Simulation summary

crystal; symmetry; case; method; remark; result
CCHCHCHC* on CsCl-structured RuSi(110), Ru/Si-terminated, precovered with 14.4 Si nm⁻²; -; periodic surface cell of 0.97 square nanometres; rev-vdW-DF2; the surface itself rearranges; "Bader charge on the adsorbate (net) -3.35 e; Δφ on adsorption -0.25 eV; maximum harmonic vibrational wavenumber of the adsorbate 3071 cm-1"
the reaction Si2H6* → SiH3SiH2* + H* on Si-terminated tetragonal WSi2(112) precovered with 4.8 CH3 per nm²; -; 1.24 nm² cell; harmonic transition-state theory on rev-vdW-DF2; "this method missed its lab check on clean surfaces' barriers; the layer rearranges into a higher form than its reference, and a lower one may exist"; 300 °C reverse rate constant per site at unit coverages, log10(k/s⁻¹) 7.4
zinc telluride; -; point defect H_i, μ_tot(q = +1) = 0 μB, μ_tot(q = 0) = 1 μB; DD-r2SCAN + one-dimensional multiphonon theory with HSE06 coupling; "one charge is never the lowest (negative U); other routes probably dominate; such values missed their lab check badly, and real capture can be far faster"; direct nonradiative multiphonon hole capture cross section at T = 300 K, initial charge state 0 4.1e-24 cm²
aluminum nitride; -; Li_Al-Li_Al pair, global-minimum configuration found for each charge state; DFT-HSE06; "the pair may not be bound; not checked against measurements"; "ΔEf (q = -3, EF = E_VBM) at a hydrostatic volume change ΔV/V0 = -1.5% 151 meV; ΔEf (q = -3, EF = E_VBM) at a hydrostatic volume change ΔV/V0 = +1.5% -168 meV; formation energy at -2% (001) biaxial strain relative to the unstrained crystal, charge state -3, Fermi level at the valence band maximum 930 meV; formation energy at +2% (001) biaxial strain relative to the unstrained crystal, charge state -3, Fermi level at the valence band maximum -1102 meV; change in defect formation energy at -1% strain under uniaxial stress along [100] for charge state -3, most favorable orientation, Fermi level at the VBM 185 meV; change in defect formation energy at +1% strain under uniaxial stress along [100] for charge state -3, most favorable orientation, Fermi level at the VBM -200 meV"
rutile GeO2; P42/mnm; Ag on Ge's site, charge -1, spin 1, about D2h symmetry, nucleus: O with 3 Ge at 1.86 to 1.90 Å, 4.38 Å from the atom with the most spin, mean of 2 alike; DFT-HSE06; -; "isotropic part of the ¹⁷O hyperfine tensor -6.83 MHz; ¹⁷O dipolar hyperfine coupling T (A∥ = a_iso + 2T) -1.38 MHz; electric quadrupole interaction constant eQV_zz/h of O-17 7.75 MHz; asymmetry parameter of the electric-field-gradient (EFG) tensor 0.09; local spin population from Voronoi analysis 0.015 electrons; PAW-sphere s spin population of the atom 0.002 electrons"
hexagonal tungsten carbide; P-6m2, hexagonal; interstitial B diffusion, on the way B takes a site of C and pushes that atom out, at the highest saddle for diffusion within the (001) plane, B next to 1 C, host C displaced off the lattice sites; DFT-r2SCAN; -; "ħω of B (softer of two modes perpendicular to the path, fixed host) 91 meV; energy ħω of the higher of the two B modes transverse to the diffusion path (frozen lattice) 108 meV"
Co; P63/mmc; in shear on (0001) along [2-1-10], other stresses relaxed; DFT-PBEsol; -; lowest phonon frequency at 10.5% shear strain (small-supercell wavevectors, translational modes excluded, negative if imaginary) 1.89 THz
hexagonal lanthanum oxide; P-3m1, trigonal; point defect Ti_La, charge +2, spin 1/2, about Cs symmetry, nucleus: La with 7 O at 2.31 to 2.69 Å, 2.67 Å from the atom with the most spin; PBEsol on HSE06 geometries; the isotropic part lacks core polarization; "isotropic hyperfine constant a_iso of ¹³⁹La -21.7 MHz; b(¹³⁹La) (A∥ = a_iso + 2b) 24.7 MHz"
hydrogen-terminated germanium (111) with one hydrogen atom on every surface atom; -; "band of the Ge-H stretch of GeH bonded to three Ge (the higher in wavenumber of 2 such; 2 modes per cell) at the reacting site after the step Ge-H* + SiMe3(NMe2) → Ge-SiMe3* + HNMe2, slab model with a cell area of 1.2 nm²"; r2SCAN+rVV10; the product may have lower forms; "d_avg of the bonds involved in the stretching mode 1.542 Å; Cartesian harmonic force constant k coupling the two atoms along their bond 14.9 eV/Å²"
lone Cl atom on free-standing monolayer h-BN with a four-atom defect hole consisting of one B site and its three neighbouring sites; -; -; r2SCAN+rVV10; "r2SCAN+rVV10 missed the one such barrier measured; bonds of the sheet break open; only between two bound sites, not for getting free; leaving the opening costs more"; sheet-crossing barrier Eb referenced to the landing site 0.89 eV
gas-phase silylation reaction Sc(N(CH3)2)3 + Si2H6 → Sc(N(CH3)2)2(SiH3) + SiH3N(CH3)2; -; -; transition-state theory with Eckart tunneling on r2SCAN-D4//ωB97X-D3(BJ); "not checked against measurements; overstated, as the saddle lies below the reactants"; "log10(k∞/cm³ molecule⁻¹ s⁻¹) at 100 °C -14.8; log10(k∞/cm³ molecule⁻¹ s⁻¹) at 200 °C -14.2; log10(k∞/cm³ molecule⁻¹ s⁻¹) at 300 °C -14.4; log10(k∞/cm³ molecule⁻¹ s⁻¹) at 400 °C -14.5"
a-In-Zn-O (cation ratio In:Zn = 1:3); -; "Zn atom (bonded to 4 O and 1 H; to 4 O without the defect; 1.74 Å from the defect) at an O vacancy with one H 2.2 Å away (charge -1; as H on metal; the missing O was bonded to 1 In and 3 Zn; the metals nearest to the vacant site are Zn at 1.6 Å, In at 1.9 Å, Zn at 2.1 Å, Zn at 2.2 Å and Zn at 3.2 Å)"; HSE06 on r2SCAN geometries; "such values missed their lab check; a learned potential made the glass; the structure isn't a minimum in HSE06; it may ionize in a larger cell; metals trap two of the electrons, and in HSE06 such forms are almost never as stable as charge +1"; ⁶⁷Zn quadrupole coupling constant (C_Q) 16.4 MHz
decomposition of MoO(OH)Cl2* into MoO2Cl2* and H* over the Mo/Si-terminated (110) facet of MoSi2 in its tetragonal phase; -; -; harmonic transition-state theory on r2SCAN+rVV10//rev-vdW-DF2; the same calculation in rev-vdW-DF2 missed its lab check on barriers; "log10 of the forward rate coefficient in s⁻¹ at 200 °C 3.9; log10 of the forward rate coefficient in s⁻¹ at 300 °C 5.5; log10 of the forward rate coefficient in s⁻¹ at 400 °C 6.6; 300 °C reverse rate constant per site at unit coverages, log10(k/s⁻¹) 4.8"
hydroxylated monoclinic HfO2(001), with 7.6 bridging OH per nm²; -; band of the O-H stretch of weakly hydrogen-bonded OH bonded to two Hf (one mode per cell) at the reacting site after the step O-H* + MoO2Cl2 → O-MoO2Cl* + HCl, 1.1 nm² cell; r2SCAN+rVV10; "not checked against measurements; the product may have lower forms"; per-cell infrared absorption intensity for light polarized normal to the surface 33 km/mol
orthorhombic dinickel silicide; Pnma, orthorhombic; isolated [010] nanowire with a diameter of 0.81 nm, made, wire stoichiometry Ni12Si6, 18 atoms in the 1D unit cell; DFT-r2SCAN; "not checked against measurements; partly reconstructed from the ideal cut"; "energy per atom relative to the bulk crystal at 0 K 0.758 eV atom⁻¹; (E − E_bulk)/A at 0 K (A the nominal surface area) 2.31 J m-2"
tetragonal Ta4N3; I4/mmm, tetragonal; point defect F_i, a further low-energy defect structure, host N dislodged to an off-lattice position by F taking its site, 5 Ta and 4 N around the F atom, which lies 0.66 Å from the closest ideal N site; DFT-r2SCAN; -; "net Bader charge of fluorine -0.86 e; F Bader volume 8.3 Å³"
amorphous SiO2 with 4.1 OH per nm²; -; "band of the Si-O stretch of OH bonded to Si (mixed with the bend of OH bonded to Si; motion of the slab's own bonds; one mode per cell) at the reacting site after the step O-H* + (O)2MoCl3* → (O)3MoCl2* + HCl (earlier: MoCl5 binds at O-H and loses Cl as HCl, then the grafted group loses Cl as HCl to another O-H), 1.5 nm² cell"; rev-vdW-DF2; "such values missed their lab check in r2SCAN+rVV10; one small patch, and a learned potential made the glass; the product may have lower forms"; harmonic frequency ω 1002 cm-1
Ru; P63/mmc; solute Co on the (0001) surface, unreconstructed, with the A step (close-packed, with a square microfacet), on the vicinal (01-19) surface with terraces 10.5 Å wide on average, between A and B steps in turn, one Co per 8.1 Å of step, with Co in place of a top-layer Ru atom in the terrace's middle; DFT-PBEsol; -; "z − z(unrelaxed terrace) -0.14 Å; closest Co-Ru contact 2.50 Å"
α-Al2O3; R-3c; Cr on Al's site, charge -1, spin 2, about C1 symmetry, nucleus: O with 3 Al at 1.80 to 1.92 Å and 1 Cr at 2.20 Å, 2.2 Å from the atom with the most spin; r2SCAN on HSE06 geometries; -; "electric quadrupole interaction constant eQV_zz/h of O-17 2.69 MHz; local spin population from Voronoi analysis 0.058 electrons"
hexagonal vanadium aluminum carbide; P63/mmc, hexagonal; O at a vacancy trap on the Al sublattice, oxygen with 2 Al and 2 V in its coordination shell; DFT-r2SCAN; -; "smallest ħω of the three localized O modes in a rigid host lattice 48 meV; ħω_2 of O in the frozen host (ω1 ≤ ω2 ≤ ω3) 49 meV; vibrational quantum hν of O in a rigid host (stiffest of three modes) 72 meV"
nitrogen vacancy (V_N) in the vicinity of the Al2SiO5/GaN(0001) interface; -; interface 2: N-polar GaN(000-1) against Al2SiO5, site 6.2 Å into GaN with 4 Ga neighbours; DFT-HSE06; "one site in one model; this method missed its lab check"; Fermi-contact term A_iso for Ga-69, atom of highest spin density, q = +2 77.3 MHz
gallium arsenide; -; Sn_Ga-Si_As pair, charge state 0, C_3v symmetry; DFT-r2SCAN; -; "average Si–Ga bond length (3 bonds of the defect Si, 64-site supercell, single k-point) 2.374 Å; total spin moment m_spin 0 Bohr magnetons"
amorphous InGaZnO4 of low density (5.53 g/cm³); -; "In atom (neighbours O at 2.08, 2.13, 2.14, 2.41 and 2.58 Å; nearest metal Ga at 3.10 Å; 1.93 Å from the defect) with the most spin in its sphere at an O vacancy with one H 3.2 Å away (charge 0; as H on metal; the missing O was bonded to 3 In and 1 Ga; the metals nearest to the vacant site are In at 1.9 Å, Zn at 2.1 Å, In at 2.3 Å, Ga at 3.0 Å and Ga at 3.5 Å)"; DFT-r2SCAN; "not checked against measurements; a learned potential made the glass; this method's Ga and In couplings were 30 to 70% too small in two measured radicals; the isotropic part lacks core polarization; this form is never the stable one in HSE06"; "isotropic hyperfine interaction with the indium-115 nucleus 3813 MHz; smallest-magnitude principal value of the ¹¹⁵In hyperfine tensor 3745 MHz; intermediate-magnitude principal value of the ¹¹⁵In hyperfine tensor 3750 MHz; ¹¹⁵In HFCC (largest-magnitude principal component) 3944 MHz"
H3PO4-induced splitting of TaO(OH)2-OTaO(OH)2 (Ta2O5 model cluster) at its Ta–O bond under aqueous conditions; -; no further explicit solvent waters, etchant at 1 M, metal binds the new group first; ωB97M-V/C-PCM//B3LYP-D4; "this method missed its lab check; the metal has fewer neighbors than in many solids, so may react far more easily than its film; the metal may hold too few waters; ωB97M-V's barriers on metals are below measured ones; forms with a further bridge, which can be much lower, were left out"; "Gibbs energy of activation at 25 °C taken as the largest increase from the reactants or any preceding minimum 88.5 kJ/mol; log10(k_Eyring/s⁻¹) per bond at 25 °C with 1 mol/L etchant -2.7"